{"formula": "monoclinic ordered Ti0.5Hf0.5GeSi", "sg": "C2", "xc": "DFT (r2SCAN)", "volumetric mass density [g cm⁻³]": 7.451, "avg. NN distance r_NN [Å]": 2.624, "cell parameter a [Å]": 5.018, "cell length b [Å]": 8.610, "unit-cell edge length c [Å]": 5.074, "lattice parameter β (conventional cell) [degrees]": 119.6}
{"formula": "monoclinic W2NbSiGe5", "sg": "Cm", "xc": "DFT-PBEsol", "volumetric mass density [g cm⁻³]": 10.50, "avg. NN distance r_NN [Å]": 2.671, "cell parameter a [Å]": 12.45, "cell length b [Å]": 4.672, "unit-cell edge length c [Å]": 4.729, "lattice parameter β (conventional cell) [degrees]": 101.6}
{"formula": "In2AlP3", "sg": "P-3m1", "xc": "DFT-PBEsol", "volumetric mass density [g cm⁻³]": 5.131, "avg. NN distance r_NN [Å]": 2.626, "cell parameter a [Å]": 3.764, "unit-cell edge length c [Å]": 9.218, "mean P-site bond distance (CN = 6) [Å]": 2.664}
{"formula": "orthorhombic Zn2CdNiO4", "sg": "Amm2", "xc": "DFT-PBE", "volumetric mass density [g cm⁻³]": 5.477, "avg. NN distance r_NN [Å]": 1.997, "cell parameter a [Å]": 3.361, "cell length b [Å]": 7.946, "unit-cell edge length c [Å]": 8.307, "mean Ni-site bond distance (CN = 4) [Å]": 1.994}
{"formula": "rhombohedral Sn2NiPtTi2", "sg": "R3m", "xc": "DFT-PBE", "volumetric mass density [g cm⁻³]": 8.611, "avg. NN distance r_NN [Å]": 2.592, "cell parameter a [Å]": 4.307, "unit-cell edge length c [Å]": 21.14, "average distance from the Ti site to its first coordination shell [Å]": 2.790}
{"formula": "tetragonal CoCuSr2O6", "sg": "P4/mmm", "xc": "DFT-PBEsol", "volumetric mass density [g cm⁻³]": 5.923, "avg. NN distance r_NN [Å]": 2.032, "cell parameter a [Å]": 3.812, "unit-cell edge length c [Å]": 7.597, "mean Cu-site bond distance (CN = 6) [Å]": 1.929}
{"formula": "tetragonal CoMo2", "sg": "I4/mcm", "xc": "DFT-PBEsol", "volumetric mass density [g cm⁻³]": 10.21, "avg. NN distance r_NN [Å]": 2.464, "cell parameter a [Å]": 5.876, "unit-cell edge length c [Å]": 4.728, "mean Mo-site bond distance (CN = 15) [Å]": 2.856}
{"formula": "hexagonal WSnTe4", "sg": "P-6m2", "xc": "rev-vdW-DF2", "volumetric mass density [g cm⁻³]": 7.912, "avg. NN distance r_NN [Å]": 2.920, "cell parameter a [Å]": 3.624, "unit-cell edge length c [Å]": 15.00, "mean Te-site bond distance (CN = 3) [Å]": 2.920}
{"formula": "orthorhombic MoTaO4", "sg": "Cmmm", "xc": "DFT-PBEsol", "volumetric mass density [g cm⁻³]": 8.342, "avg. NN distance r_NN [Å]": 1.997, "cell parameter a [Å]": 6.946, "cell length b [Å]": 6.976, "unit-cell edge length c [Å]": 2.801, "mean Mo-site bond distance (CN = 6) [Å]": 2.026}
{"formula": "tetragonal ordered MgS0.5Se0.5", "sg": "P-4m2", "xc": "DFT-PBE", "volumetric mass density [g cm⁻³]": 2.661, "avg. NN distance r_NN [Å]": 2.507, "cell parameter a [Å]": 4.132, "unit-cell edge length c [Å]": 5.834, "mean Mg-site bond distance (CN = 4) [Å]": 2.530}
{"formula": "cubic Re2MoTi", "sg": "Fm-3m", "case": "-3% equibiaxial strain in (110)", "xc": "DFT-PBE", "volumetric mass density [g cm⁻³]": 14.57, "avg. NN distance r_NN [Å]": 2.624, "distance from molybdenum to the closest atom in its first coordination shell [Å]": 2.626, "d_max from Mo to its first coordination shell [Å]": 2.723, "ε_zz (z normal to the (110) plane) [%]": 2.505}
{"formula": "trigonal Sn2TiTe6", "sg": "P-3m1", "xc": "PBE+D3(BJ)", "volumetric mass density [g cm⁻³]": 6.785, "avg. NN distance r_NN [Å]": 2.896, "cell parameter a [Å]": 3.967, "unit-cell edge length c [Å]": 18.87, "mean Te-site bond distance (CN = 3) [Å]": 2.901}
{"formula": "Cu4In3GaO8", "sg": "C2/m", "xc": "DFT-PBEsol", "volumetric mass density [g cm⁻³]": 6.358, "avg. NN distance r_NN [Å]": 1.902, "cell parameter a [Å]": 11.65, "cell length b [Å]": 3.222, "unit-cell edge length c [Å]": 11.21, "lattice parameter β (conventional cell) [degrees]": 98.86}
{"formula": "monoclinic ScGaSi2O7", "sg": "C2", "xc": "DFT-PBE", "volumetric mass density [g cm⁻³]": 3.820, "avg. NN distance r_NN [Å]": 1.713, "cell parameter a [Å]": 6.409, "cell length b [Å]": 8.384, "unit-cell edge length c [Å]": 4.687, "lattice parameter β (conventional cell) [degrees]": 102.5}
{"formula": "rhombohedral IrRuSi4", "sg": "R-3m", "xc": "DFT-PBEsol", "volumetric mass density [g cm⁻³]": 7.507, "avg. NN distance r_NN [Å]": 2.452, "cell parameter a [Å]": 3.825, "unit-cell edge length c [Å]": 21.24, "mean Ir-site bond distance (CN = 8) [Å]": 2.467}
{"formula": "α-tin", "sg": "Fd-3m", "case": "[001] axis strained uniaxially by +0.8%", "experiment": "unstrained Sn (grey, diamond, Fd-3m): density 5.75 g/cm³ (298 K)", "xc": "DFT-PBE", "volumetric mass density [g cm⁻³]": 5.333, "avg. NN distance r_NN [Å]": 2.885, "distance from tin to the closest atom in its first coordination shell [Å]": 2.885, "d_max from Sn to its first coordination shell [Å]": 2.885, "average lateral strain [%]": -0.265}
{"formula": "MgZnAl4O8", "sg": "F-43m", "case": "-2% uniaxial strain along [001]", "xc": "DFT-PBE", "volumetric mass density [g cm⁻³]": 3.986, "avg. NN distance r_NN [Å]": 1.922, "distance from magnesium to the closest atom in its first coordination shell [Å]": 1.958, "d_max from Mg to its first coordination shell [Å]": 1.958, "average lateral strain [%]": 0.722}
{"formula": "monoclinic SnSSe", "sg": "C2", "case": "C2-ordered", "xc": "DFT (r2SCAN)", "volumetric mass density [g cm⁻³]": 4.132, "avg. NN distance r_NN [Å]": 2.457, "cell parameter a [Å]": 8.508, "cell length b [Å]": 10.21, "unit-cell edge length c [Å]": 8.503, "lattice parameter β (conventional cell) [degrees]": 90.03}
{"formula": "ZrTiSi2", "sg": "P2/m", "xc": "DFT-PBEsol", "volumetric mass density [g cm⁻³]": 5.121, "avg. NN distance r_NN [Å]": 2.620, "cell parameter a [Å]": 2.884, "cell length b [Å]": 3.773, "unit-cell edge length c [Å]": 5.891, "lattice parameter β (conventional cell) [degrees]": 98.97}
{"formula": "TaSiCSn", "sg": "Pmm2", "xc": "DFT-PBEsol", "volumetric mass density [g cm⁻³]": 8.525, "avg. NN distance r_NN [Å]": 2.131, "cell parameter a [Å]": 2.957, "cell length b [Å]": 3.064, "unit-cell edge length c [Å]": 7.305, "mean Ta-site bond distance (CN = 4) [Å]": 2.787}
{"formula": "LiPtIn2", "sg": "Fm-3m", "xc": "DFT-PBEsol", "volumetric mass density [g cm⁻³]": 10.41, "avg. NN distance r_NN [Å]": 2.817, "cell parameter a [Å]": 6.506, "mean Pt-site bond distance (CN = 8) [Å]": 2.817}
{"formula": "galena (lead sulfide)", "sg": "Fm-3m", "case": "+0.75% equibiaxial strain in (001)", "experiment": "unstrained PbS (rock salt, Fm-3m): density 7.6 g/cm³ (300 K)", "xc": "DFT-PBE", "volumetric mass density [g cm⁻³]": 7.265, "avg. NN distance r_NN [Å]": 2.994, "distance from sulfur to the closest atom in its first coordination shell [Å]": 2.994, "d_max from S to its first coordination shell [Å]": 3.022, "ε_zz (z normal to the (001) plane) [%]": -0.196}
{"formula": "orthorhombic Ni5CoIrMn", "sg": "Pmmm", "xc": "DFT-PBEsol", "volumetric mass density [g cm⁻³]": 11.15, "avg. NN distance r_NN [Å]": 2.483, "cell parameter a [Å]": 3.599, "cell length b [Å]": 4.981, "unit-cell edge length c [Å]": 4.982, "mean Ir-site bond distance (CN = 12) [Å]": 2.512}
{"formula": "trigonal Be2PI", "sg": "P3m1", "xc": "PBE+D3(BJ)", "volumetric mass density [g cm⁻³]": 3.715, "avg. NN distance r_NN [Å]": 2.178, "cell parameter a [Å]": 3.696, "unit-cell edge length c [Å]": 6.646, "mean P-site bond distance (CN = 4) [Å]": 2.111}
{"formula": "hexagonal SnAuLu", "sg": "P63mc", "xc": "DFT-PBEsol", "volumetric mass density [g cm⁻³]": 12.34, "avg. NN distance r_NN [Å]": 2.808, "cell parameter a [Å]": 4.588, "unit-cell edge length c [Å]": 7.241, "mean Lu-site bond distance (CN = 14) [Å]": 3.286}
{"formula": "1T-tungsten disulfide", "experiment": "WS2 (P63/mmc): density 7.73 g/cm³", "xc": "rev-vdW-DF2", "volumetric mass density [g cm⁻³]": 7.699, "avg. NN distance r_NN [Å]": 2.430, "cell parameter a [Å]": 3.198, "unit-cell edge length c [Å]": 6.038, "smallest separation between any tungsten atom and another atom [Å]": 2.430}
{"formula": "trigonal IrSe2 (iridium diselenide)", "sg": "P-3m1", "xc": "PBE+D3(BJ)", "volumetric mass density [g cm⁻³]": 9.976, "avg. NN distance r_NN [Å]": 2.491, "cell parameter a [Å]": 3.676, "unit-cell edge length c [Å]": 4.980, "mean Se-site bond distance (CN = 3) [Å]": 2.491}
{"formula": "cubic Fe4ScGd", "sg": "F-43m", "xc": "DFT-PBEsol", "volumetric mass density [g cm⁻³]": 8.289, "avg. NN distance r_NN [Å]": 2.607, "cell parameter a [Å]": 6.987, "mean Gd-site bond distance (CN = 16) [Å]": 2.929}
{"formula": "tetragonal ordered InAs0.5Sb0.5", "sg": "P-4m2", "xc": "DFT-PBE", "volumetric mass density [g cm⁻³]": 5.367, "avg. NN distance r_NN [Å]": 2.748, "cell parameter a [Å]": 4.534, "unit-cell edge length c [Å]": 6.417, "mean As-site bond distance (CN = 4) [Å]": 2.717}
{"formula": "tetragonal NbBiK2O6", "sg": "P4/mmm", "xc": "DFT-PBEsol", "volumetric mass density [g cm⁻³]": 5.794, "avg. NN distance r_NN [Å]": 2.176, "cell parameter a [Å]": 4.087, "unit-cell edge length c [Å]": 8.169, "mean Bi-site bond distance (CN = 6) [Å]": 2.074}
{"formula": "trigonal WHfN2", "sg": "P3m1", "xc": "DFT-PBE", "volumetric mass density [g cm⁻³]": 12.18, "avg. NN distance r_NN [Å]": 2.013, "cell parameter a [Å]": 3.173, "unit-cell edge length c [Å]": 6.106}
{"formula": "CdZnSn2Sb4", "sg": "Aem2", "xc": "DFT-PBE", "volumetric mass density [g cm⁻³]": 5.423, "avg. NN distance r_NN [Å]": 2.739, "cell parameter a [Å]": 9.201, "cell length b [Å]": 9.182, "unit-cell edge length c [Å]": 13.08}